Simulation summary

crystal, case, theory, remark, result
gas-phase reaction cyclo[CH(CH2CH3)CH2CH2CH2CH2] → cyclo[CH(CH2)CH2CH2CH2CH2] + CH3, -, ωB97M-V//PBE0-D3(BJ), not checked against measurements, reaction enthalpy at 298 K 375.1 kJ/mol
amorphous In-Ga-Zn oxide (In:Ga:Zn = 3:1:2), "O atom (bonded to 3 In and 1 Zn; 3.78 Å from the defect) at an O vacancy (charge 0; the missing O was bonded to 3 In and 1 Zn; nearest metals Zn at 1.6 Å, In at 1.9 Å, In at 2.5 Å, In at 2.9 Å and In at 3.1 Å)", r2SCAN meta-GGA, such values missed their lab check; a learned potential made the glass; it may ionize in a larger cell, quadrupole coupling C_Q of ¹⁷O 1.37 MHz; field-gradient asymmetry η 0.56